{"formula": "shorted capacitor of polar (Pca21) Hf0.5Zr0.5O2 (001) on Ti-ended TiN(111) and under Al(111)", "case": "8 cation planes thick, ordered alloy, rock-salt TiN and fcc Al strained to fit the film, abrupt single-domain model, polarization counted from cubic fluorite, at the bottom electrode", "xc": "PBEsol with a finer k-mesh on r2SCAN+rVV10 geometries", "remark": "the same calculation in r2SCAN+rVV10 missed its lab check; the top electrode is strained by up to 6.9%; an electrode reconstructed; includes any change in the interface's bonding", "ΔΦ_B for electrons (P away from electrode − P toward electrode) [eV]": 0.56}
{"formula": "zirconium (Zr)", "sg": "P63/mmc", "case": "Mo substituting for Zr at an ⟨a⟩-type edge dislocation on the prismatic plane, Burgers vector b = 1/3⟨11-20⟩, dislocation line ∥ [0001], glide plane (1-100), defect spacing along the line 10.2 Å", "xc": "RPBE on PBEsol geometries", "remark": "the same calculation in r2SCAN missed its lab check in other metals", "binding energy to the dislocation (positive = attractive) [eV]": 1.10}
{"formula": "layered hexagonal (held flat) AlN with Zn on 25% of the cation sites and Ge on 25% of the cation sites", "case": "stress-free, one quasi-random Al24Zn12Ge12N48 cell", "xc": "r2SCAN+rVV10", "average Bader charge per Al atom [e]": 2.52, "average Bader charge per Zn atom [e]": 1.16, "average Bader charge per Ge atom [e]": 2.11, "average Bader charge per N atom [e]": -2.08}
{"formula": "amorphous HfO2 with 6.7 OH per nm²", "case": "surface Hf atom (bonded to 6 O, and to Cl of the adsorbate; 3.3 Å below the adsorbate-free surface's top heavy atom) beside intact adsorbed GaCl3, coverage 0.84 per nm²", "xc": "PBEsol ΔSCF on r2SCAN+rVV10 geometries", "remark": "its lab check passed, but had no case like this; one small patch, and a learned potential made the glass; its calibration, in a metal, may not carry over; a bond of the surface opens; less sure for a transition metal in a compound", "E_B(Hf 4f7/2) (adsorbate-free surface E_vac = 0, calibrated to one experimental line) [eV]": 20.47}
{"formula": "Si(110) surface with each topmost Si atom bonded to one F atom", "case": "etch step (*Si)(*SiF)SiF2 + F2(g) → (*Si)SiF3 + *SiF2 (F2 breaking the Si-Si chain bond; once the site has reacted with 1 F2), 1.25 nm² surface cell", "xc": "r2SCAN+rVV10", "remark": "this method missed its lab check on barriers; a ligand bridges two atoms, which the equation doesn't show; a lower path may exist; for an etchant aimed at that atom, though a free one may go elsewhere; the molecule's second half may instead land elsewhere or escape", "back-reaction barrier [eV]": 7.08}
{"formula": "free-standing wurtzite (P6_3mc) GaN(0001) slab with 3 cation layers", "case": "2×2 cell, adsorbates: OH⁻ (positive face) and H⁺ (negative face), coverage 3 per 35 Å² on each face", "xc": "one-shot HSE06 on r2SCAN+rVV10 orbitals and geometries", "remark": "not checked against measurements; sensitive to the arrangement of H; the k-mesh can miss a band edge", "electron affinity from the bulk CBM at the positive polar surface [eV]": 2.34}
{"formula": "C", "sg": "Fd-3m", "case": "Be on C's site next to Mg on C's site, charge 0, spin 1, about C3v symmetry, nucleus: C with 3 C at 1.49 to 1.51 Å and 1 Mg at 2.00 Å, with the most spin, mean of 3 alike", "xc": "DFT-HSE06", "smallest-magnitude principal component of the carbon-13 HFC tensor [MHz]": 31.2, "middle principal component of the carbon-13 HFC tensor (ordered by magnitude) [MHz]": 31.6, "principal ¹³C hyperfine coupling constant of largest magnitude [MHz]": 109, "core-polarization correction to the ¹³C Fermi-contact hyperfine coupling [MHz]": -29.7}
{"formula": "a-In-Zn-O (cation ratio In:Zn = 1:1)", "case": "Zn atom (bonded to 3 O; to 4 O without the defect; 3.42 Å from the defect) at an O vacancy with one H 3.6 Å away (charge -1; as H on metal; the missing O was bonded to 1 In and 3 Zn; the metals nearest to the vacant site are In at 2.0 Å, Zn at 2.1 Å, In at 2.4 Å, In at 2.6 Å and Zn at 3.1 Å)", "xc": "LAK on r2SCAN geometries", "remark": "such values missed their lab check; a learned potential made the glass; it may ionize in a larger cell; metals trap two of the electrons, and in HSE06 such forms are almost never as stable as charge +1", "C_Q(⁶⁷Zn) [MHz]": 51.7}